Computed values

## ordered AlP0.75As0.25 (space group No. 160), (0001) biaxial strain, ε = -1%
DFT-PBEsol results
E_strained − E_unstrained: 2.463 meV/atom
mean biaxial stress (tension positive): -1.846 GPa

## Zr3Si4C7 (space group R3m)
DFT-PBEsol results
theoretical band gap: 0.69 eV

## PbBeZn2S4 (space group No. 156)
DFT (r2SCAN) results
cell volume per atom: 21.2 Å3/atom

## Nb3CoAl3Ga2 (space group No. 189)
DFT (LDA) results
remark: doubtful
E_f: -0.39 eV per atom

## ordered Sr2AsCl0.5Br0.5 (space group No. 10)
DFT (r2SCAN) results
E_f: -1.93 eV per atom

## LiBaInSb2 (space group No. 119)
hybrid DFT (HSE06) results
theoretical direct band gap: 0.536 eV

## SrCa2Ga4 (space group No. 71)
HSEsol results
wavenumber of the lowest-lying optical phonon at the Brillouin zone centre (negative if imaginary): 70.60 cm-1

## CaCdF4 (space group No. 141)
DFT-PBEsol results
low-frequency dielectric constant: 8.5

## Ni2AuIn (space group P4/mmm)
SevenNet-l3i5 (machine-learned potential) results
K0: 136 GPa

## Ca2MnNi2 (space group C2/m)
PET-OMat-S (machine-learned potential) results
E_f: -0.06 eV per atom

## W2Co3Al (space group No. 65), (001) biaxial strain, ε = -1.2%
DFT-PBEsol results
remark: without LO-TO splitting
highest Γ-point phonon frequency: 447 cm-1

## RbCdF2Br (space group No. 99)
r2SCAN+D4 results
low-frequency dielectric constant: 5.1